{"formula": "C16H8Br8GaS4Se8", "sg": "C2/c", "case": "-1% uniaxial strain along [001]", "xc": "r2SCAN+D3(BJ)", "longest C bond length in the first coordination shell [Å]": 1.358}